Calculated properties

Sc₄Co₃Pt intermetallic in Pmmm by DFT-r2SCAN -> scandium 3d density of states at the Fermi energy per eV per scandium atom 0.31, cobalt 3d density of states at the Fermi energy per eV per cobalt atom 0.12, platinum 5d density of states at the Fermi energy per eV per platinum atom 0.10
Ba2Ni5Sn4 in C2/m by DFT-r2SCAN -> barium 5d density of states at the Fermi energy per eV per barium atom 0.46, nickel 3d density of states at the Fermi energy per eV per nickel atom 0.66, tin 5s density of states at the Fermi energy per eV per tin atom 0.046, tin 5p density of states at the Fermi energy per eV per tin atom 0.45
ScMgFe₄ intermetallic in F4̄3m by DFT-r2SCAN -> scandium 3d density of states at the Fermi energy per eV per scandium atom 0.45, iron 3d density of states at the Fermi energy per eV per iron atom 0.67
TaRh₂ intermetallic in Pnma by DFT-r2SCAN -> tantalum 5d density of states at the Fermi energy per eV per tantalum atom 0.34, rhodium 4d density of states at the Fermi energy per eV per rhodium atom 0.36
Zr₂Co₃Ga₄ intermetallic in Fmmm by DFT-r2SCAN -> zirconium 4d density of states at the Fermi energy per eV per zirconium atom 0.65, cobalt 3d density of states at the Fermi energy per eV per cobalt atom 0.87, gallium 4s density of states at the Fermi energy per eV per gallium atom 0.041, gallium 4p density of states at the Fermi energy per eV per gallium atom 0.26
copper magnesium oxide (Cu₂MgO₄) in Imma by DFT-r2SCAN -> copper 3d density of states at the Fermi energy per eV per copper atom 0.48, oxygen 2p density of states at the Fermi energy per eV per oxygen atom 0.32
Gd₂HgPb₃ intermetallic in Cmmm by DFT-r2SCAN -> gadolinium 5d density of states at the Fermi energy per eV per gadolinium atom 0.60, gadolinium 4f density of states at the Fermi energy per eV per gadolinium atom 0.058, mercury 5d density of states at the Fermi energy per eV per mercury atom 0.020, lead 6s density of states at the Fermi energy per eV per lead atom 0.033, lead 6p density of states at the Fermi energy per eV per lead atom 0.38
SrLa3Ni8 in R3m by DFT-r2SCAN -> strontium 4d density of states at the Fermi energy per eV per strontium atom 0.25, lanthanum 5d density of states at the Fermi energy per eV per lanthanum atom 0.38, lanthanum 4f density of states at the Fermi energy per eV per lanthanum atom 0.049, nickel 3d density of states at the Fermi energy per eV per nickel atom 0.48
Ta2Nb5Cr in Pbam by DFT-r2SCAN -> tantalum 5d density of states at the Fermi energy per eV per tantalum atom 0.81, niobium 4d density of states at the Fermi energy per eV per niobium atom 0.84, chromium 3d density of states at the Fermi energy per eV per chromium atom 0.70
Ni3In2Se2 in R-3m by DFT-r2SCAN -> nickel 3d density of states at the Fermi energy per eV per nickel atom 0.77, indium 5s density of states at the Fermi energy per eV per indium atom 0.17, indium 5p density of states at the Fermi energy per eV per indium atom 0.14, selenium 4p density of states at the Fermi energy per eV per selenium atom 0.34
La3Ni4Sb4 in Immm by DFT-r2SCAN -> lanthanum 5d density of states at the Fermi energy per eV per lanthanum atom 0.56, lanthanum 4f density of states at the Fermi energy per eV per lanthanum atom 0.058, nickel 3d density of states at the Fermi energy per eV per nickel atom 0.43, antimony 5s density of states at the Fermi energy per eV per antimony atom 0.011, antimony 5p density of states at the Fermi energy per eV per antimony atom 0.19
Sc₂Pd₉Au intermetallic in P4/mmm by DFT-r2SCAN -> scandium 3d density of states at the Fermi energy per eV per scandium atom 0.47, palladium 4d density of states at the Fermi energy per eV per palladium atom 0.81, gold 5d density of states at the Fermi energy per eV per gold atom 0.32
Mg₃Pd₃Ga₈ intermetallic in Immm by DFT-r2SCAN -> palladium 4d density of states at the Fermi energy per eV per palladium atom 0.16, gallium 4s density of states at the Fermi energy per eV per gallium atom 0.052, gallium 4p density of states at the Fermi energy per eV per gallium atom 0.33
silver selenide (AgSe₅) in Cc by r2SCAN+rVV10 -> silver 4d density of states at the Fermi energy per eV per silver atom 0.20, selenium 4p density of states at the Fermi energy per eV per selenium atom 0.39
ZrZnGa intermetallic in P6₃/mmc by DFT-r2SCAN -> zirconium 4d density of states at the Fermi energy per eV per zirconium atom 0.79, zinc 3d density of states at the Fermi energy per eV per zinc atom 0.016, gallium 4s density of states at the Fermi energy per eV per gallium atom 0.007, gallium 4p density of states at the Fermi energy per eV per gallium atom 0.12
FeRh₅Pd₂ intermetallic in I4/mmm by DFT-r2SCAN -> iron 3d density of states at the Fermi energy per eV per iron atom 0.33, rhodium 4d density of states at the Fermi energy per eV per rhodium atom 1.11, palladium 4d density of states at the Fermi energy per eV per palladium atom 0.79
strontium rhodium silicide (SrRh₂Si) in P6₃/mmc by DFT-r2SCAN -> strontium 4d density of states at the Fermi energy per eV per strontium atom 0.24, rhodium 4d density of states at the Fermi energy per eV per rhodium atom 0.43, silicon 3p density of states at the Fermi energy per eV per silicon atom 0.40
Mg₂CuZn₃ intermetallic in P6₃/mmc by DFT-r2SCAN -> copper 3d density of states at the Fermi energy per eV per copper atom 0.058, zinc 3d density of states at the Fermi energy per eV per zinc atom 0.007
Y₆AgAl₃ intermetallic in P2₁/m by DFT-r2SCAN -> yttrium 4d density of states at the Fermi energy per eV per yttrium atom 1.01, silver 4d density of states at the Fermi energy per eV per silver atom 0.099, aluminum 3p density of states at the Fermi energy per eV per aluminum atom 0.38
K3Pu2HfSe6 in C2/m by r2SCAN+rVV10 -> plutonium 6d density of states at the Fermi energy per eV per plutonium atom 0.25, plutonium 5f density of states at the Fermi energy per eV per plutonium atom 2.63, hafnium 5d density of states at the Fermi energy per eV per hafnium atom 0.75, selenium 4p density of states at the Fermi energy per eV per selenium atom 0.038
Ti₅Ir₆Zn intermetallic in Immm by DFT-r2SCAN -> titanium 3d density of states at the Fermi energy per eV per titanium atom 1.11, iridium 5d density of states at the Fermi energy per eV per iridium atom 0.33, zinc 3d density of states at the Fermi energy per eV per zinc atom 0.010
Sc₂CrFeSi₂C in Cm by DFT-r2SCAN -> scandium 3d density of states at the Fermi energy per eV per scandium atom 0.47, chromium 3d density of states at the Fermi energy per eV per chromium atom 0.82, iron 3d density of states at the Fermi energy per eV per iron atom 0.59, silicon 3p density of states at the Fermi energy per eV per silicon atom 0.13, carbon 2p density of states at the Fermi energy per eV per carbon atom 0.13
NbPd₆Al intermetallic in P4/mmm by DFT-r2SCAN -> niobium 4d density of states at the Fermi energy per eV per niobium atom 0.54, palladium 4d density of states at the Fermi energy per eV per palladium atom 0.086, aluminum 3p density of states at the Fermi energy per eV per aluminum atom 0.33
yttrium nickel antimonide (YNi₂Sb) in P6₃/mmc by DFT-r2SCAN -> yttrium 4d density of states at the Fermi energy per eV per yttrium atom 0.48, nickel 3d density of states at the Fermi energy per eV per nickel atom 0.44, antimony 5s density of states at the Fermi energy per eV per antimony atom 0.016, antimony 5p density of states at the Fermi energy per eV per antimony atom 0.30